First-principles data

formula  system  functional  C-H bond length (min) [Å]  d<sub>max</sub>(C–H) [Å]  C-N bond distance [Å]  height h above the top non-H atom of the adsorbate-free slab [Å]
OH-terminated m-HfO<sub>2</sub>(-111) (terminal OH: 2.3 nm⁻², bridging OH: 2.3 nm⁻²)  C atom (bonded to 3 H and N) of intact adsorbed HNEtMe, areal coverage of 0.76 per square nanometer  r2SCAN+rVV10  1.09  1.10  1.47  1.3